* monoclinic LiNiP2O7 (space group C2, No. 5), neutral O vacancy (site 2 of 4), 33-atom simulation cell, with respect to the elemental phases: GGA-PBEsol defect formation energy 1.34 eV